First-principles data

formula & space group & functional & electron band mass [m_0] \\
\hline
BiInWO6 & P-31c & DFT-r2SCAN & 0.62 \\
AlAsSe3 & C2/m & r2SCAN+rVV10 & 0.29 \\
Cs$_2$NbO$_4$H & Cmc2$_1$ & DFT-r2SCAN & 0.58 \\
copper aluminate & I4$_1$/amd & DFT-r2SCAN & 2.50 \\
Rb$_3$Ba$_2$UO$_6$ & C2/m & r2SCAN+U & 2.80 \\
Ba$_4$Ti$_2$IrO$_{10}$ & Cmce & DFT-r2SCAN & 25.00 \\
Ba3Sn2S7 & P21/c & r2SCAN+rVV10 & 1.30 \\
FrTl4Cl5 & Immm & r2SCAN+rVV10 & 0.50 \\
Cs2RuCl5F & I4mm & r2SCAN+rVV10 & 40.00 \\
RbAgLa$_2$Br$_8$ & P2/m & r2SCAN+rVV10 & 26.00 \\
LaMg$_3$Sb$_3$ & R$\bar{3}$ & r2SCAN+rVV10 & 0.55 \\
Y$_4$CoSe$_3$ & P2/c & DFT-r2SCAN & 0.88 \\
KCd(CO$_3$)F & P$\bar{6}$c2 & DFT-r2SCAN & 0.57 \\
Cs$_2$Rb$_3$KCl$_6$ & C2/m & r2SCAN+rVV10 & 0.43 \\
Li4PdCrO6 & C2 & DFT-r2SCAN & 12.00 \\
NbTeS$_4$ & P$\bar{1}$ & r2SCAN+rVV10 & 0.91 \\
Sr$_2$PtO$_4$ & I4$_1$/acd & DFT-r2SCAN & 2.30 \\
CsHgIrF$_6$ & P312 & DFT-r2SCAN & 1.30 \\
CuGaSnSe4 & I-4 & r2SCAN+rVV10 & 0.15 \\
LiPaSeS2 & P21/m & DFT-r2SCAN & 7.90 \\
Cs2TiI4Cl2 & C2/m & r2SCAN+rVV10 & 3.10 \\
vacancy-ordered double perovskite cesium titanium bromide & - & r2SCAN+rVV10 & 3.10 \\
Na$_2$TeF$_6$ & P$\bar{3}$1m & DFT-r2SCAN & 1.30 \\
Sm6WO12 & R-3 & DFT-r2SCAN & 9.00 \\
niobium dioxyfluoride & Imma & DFT-r2SCAN & 0.74 \\
LiScUSe$_4$ & Imma & r2SCAN+rVV10 & 5.10 \\
RbAsSe$_3$ & P2$_1$ & r2SCAN+rVV10 & 0.51 \\
UCm$_2$N$_4$ & Pbam & DFT-r2SCAN & 3.70 \\
FeNpBr6 & P-31m & r2SCAN+U+rVV10 & 17.00 \\
La2USe5 & Pnma & r2SCAN+rVV10 & 2.00 \\
Ga$_8$As$_7$P & F$\bar{4}$3m & DFT-r2SCAN & 0.07 \\
LaMgGeBr & R$\bar{3}$m & r2SCAN+rVV10 & 0.61 \\